Formula  Space group  Functional  Result
V6Mn5Fe  Immm  r²SCAN  maximum ρλ over the transport axes 12.6 ×10⁻¹⁶ Ω m²; transport spin polarisation 56 %
Ta$_{3}$Te$_{2}$Se$_{4}$  P$\bar{6}$m2  r2SCAN+rVV10  plasma frequency 1.86 eV; RMS Fermi velocity 2.64 ×10⁵ m/s; bulk resistivity × electron mean free path 40.8 ×10⁻¹⁶ Ω m²; minimum plasma energy ħω_p 0.74 eV; plasma frequency along the direction where it is highest 2.21 eV; ρ × λ (best axis) 28.8 ×10⁻¹⁶ Ω m²
Sr$_{2}$CaWO$_{6}$  Pmmn  r²SCAN  electron DOS mass m$_{de}$ 2.7 m0; conduction band effective density of states N$_{c}$ at 300 K 1.1e+20 cm^-3; E$_{CB2}$ − E$_{CB1}$ 0.00 eV; hole eff. mass 2.2 m0; density-of-states mass m$_{d}$* for holes 5.3 m0; effective DOS N$_{v}$ (T = 300 K) 3.1e+20 cm^-3
ErMnSi  Pnma  r²SCAN  maximum ρλ over the transport axes 30.1 ×10⁻¹⁶ Ω m²
Ba$_{3}$Mg$_{3}$Zn$_{8}$  Immm  r²SCAN  plasma frequency 3.02 eV; RMS Fermi velocity 4.37 ×10⁵ m/s; bulk resistivity × electron mean free path 26.1 ×10⁻¹⁶ Ω m²; minimum plasma energy ħω_p 2.49 eV; plasma frequency along the direction where it is highest 3.66 eV; ρ × λ (best axis) 18.6 ×10⁻¹⁶ Ω m²
C$_{3}$H$_{5}$KN$_{2}$O$_{5}$  Pnnm  r2SCAN+rVV10  E(VB) − E(VB−1) 0.00 eV
PrBr$_{2}$  R3m  r2SCAN+rVV10  effective DOS N$_{v}$ (T = 300 K) 6.1e+18 cm^-3
Sr6AsP3  P21/c  r2SCAN+rVV10  Bader volume averaged over Sr sites 22.9 Å³; Bader volume averaged over As sites 49.3 Å³; Bader volume averaged over P sites 49.6 Å³
BiAuO2  P21/m  r²SCAN  elastic constant C$_{44}$ 24.3 GPa; elastic constant C$_{55}$ 21.8 GPa; elastic constant C$_{66}$ 18.8 GPa; elastic constant C$_{15}$ 18.8 GPa; elastic constant C$_{25}$ -2.9 GPa; elastic constant C$_{35}$ -7.9 GPa
Na$_{4}$BiSb$_{3}$Te$_{8}$  R$\bar{3}$m  r2SCAN+rVV10  volume 31 Å^3/atom
Mn$_{3}$Pd$_{7}$Cu$_{2}$  Fmmm  r²SCAN  mean Bader charge on manganese atoms 0.94 e; mean Bader charge on palladium atoms -0.44 e; mean Bader charge on copper atoms 0.12 e
V$_{4}$ZnGeN$_{2}$  P$\bar{6}$m2  r²SCAN  principal component of the electric field gradient at the zinc site -9.07 ×10²¹ V/m²; η$_{Q}$(Zn) 0.00; modulus of the zinc nuclear quadrupole coupling e²Qq/h 26.8 MHz; highest nuclear quadrupole resonance frequency of zinc 8.03 MHz; principal component of the electric field gradient at the germanium site -18.6 ×10²¹ V/m²; η$_{Q}$(Ge) 0.00
WTe2  C2/m  r2SCAN+rVV10  elastic constant C$_{11}$ 32.6 GPa; elastic constant C$_{12}$ 16.6 GPa; elastic constant C$_{13}$ 21.2 GPa; elastic constant C$_{22}$ 126 GPa; elastic constant C$_{23}$ 43.3 GPa; elastic constant C$_{33}$ 160 GPa
BaPtAgBi$_{2}$  P4/nmm  r2SCAN+rVV10  electronic density of states N(E$_{F}$) with SO coupling 0.25 per eV per atom
Sc$_{2}$NiSn$_{2}$  C2/m  r²SCAN  principal component of the electric field gradient at the nickel site -2.37 ×10²¹ V/m²; η$_{Q}$(Ni) 0.56; modulus of the nickel nuclear quadrupole coupling e²Qq/h 9.27 MHz; highest nuclear quadrupole resonance frequency of nickel 4.87 MHz
Heusler HoPd2Sn  -  r²SCAN  real part of the dielectric function at 633 nm -5.9; imaginary part of the dielectric constant at a wavelength of 633 nm 13
BaIn$_{2}$  P6$_{3}$/mmc  r²SCAN  elastic constant C$_{11}$ 70.3 GPa; elastic constant C$_{12}$ 27.5 GPa; elastic constant C$_{13}$ 19.0 GPa; elastic constant C$_{33}$ 43.3 GPa; elastic constant C$_{44}$ 35.6 GPa
antimony oxysulfide  Cmc2$_{1}$  r2SCAN+rVV10  density-of-states mass m$_{d}$* for holes 0.60 m0; effective DOS N$_{v}$ (T = 300 K) 1.2e+19 cm^-3; E(VB) − E(VB−1) 0.51 eV
Sr$_{2}$LaAu$_{3}$  Cmmm  r²SCAN  elastic constant C$_{11}$ 80.3 GPa; elastic constant C$_{12}$ 35.2 GPa; elastic constant C$_{13}$ 33.4 GPa; elastic constant C$_{22}$ 77.2 GPa; elastic constant C$_{23}$ 33.0 GPa; elastic constant C$_{33}$ 82.8 GPa
La$_{4}$AsSe$_{3}$  Cmmm  r2SCAN+rVV10  minimum lanthanum–arsenic bond distance d$_{min}$ 3.01 angstrom; minimum lanthanum–selenium bond distance d$_{min}$ 3.05 angstrom
Ca$_{4}$MnN$_{4}$  P$\bar{1}$  r²SCAN  elastic constant C$_{11}$ 178 GPa; elastic constant C$_{12}$ 71.2 GPa; elastic constant C$_{13}$ 51.6 GPa; elastic constant C$_{22}$ 175 GPa; elastic constant C$_{23}$ 72.9 GPa; elastic constant C$_{33}$ 132 GPa
C$_{12}$H$_{9}$ClN$_{2}$O$_{4}$  P$\bar{1}$  r2SCAN + SOC  r2SCAN+SOC band gap 1.46 eV
C$_{2}$H$_{6}$CsNO$_{4}$S$_{2}$  P2$_{1}$/c  r2SCAN + SOC  spin-orbit-induced spin splitting in the valence band 0.00 meV; spin-splitting parameter α of the valence band 0.00 eV Å; magnitude of the conduction-band spin splitting 0.00 meV; conduction band spin splitting parameter α$_{c}$ 0.00 eV Å
LiMgBeH5  C2/c  r²SCAN  per-atom electron population of the occupied H(1s) states 1.4; normalized first moment of the occupied H 1s projected density of states about the VBM -2.24 eV